With r2SCAN, we obtain for palladium at the beryllium position in beryllium telluride BeTe in F4̄3m (1/27 substitution) a cell length a of 5.674 Å, an average bond length at the dopant site (4 nearest neighbors) of 2.613 Å and a volume change per atom of 0.815 %.
Calculations on calcium at the strontium position (3-fold site) in intermetallic Sr₅Pt₂Sn in I4/mcm (5% Ca-doped) with r2SCAN yield a cell length a of 8.232 Å, a lattice parameter c of 15.32 Å, an average bond length at the dopant site (3 nearest neighbors) of 3.098 Å and a volume change per atom of -0.744 %.
Calculations on selenium at the gallium position in chalcopyrite CuGaS₂ in I4̄2d (25% Se-doped) with r2SCAN yield a cell length a of 5.348 Å, a lattice parameter c of 10.79 Å, an average bond length at the dopant site (4 nearest neighbors) of 2.597 Å and a volume change per atom of 3.726 %.
Calculations on Y₆Li₂Cu₁₀Sn₃Ge₉ in P2 (two solute atoms far from each other) with r2SCAN yield a cell length a of 5.829 Å, a b-axis length of 10.43 Å, a lattice parameter c of 9.215 Å and a shortest Li–Li distance of 5.904 Å.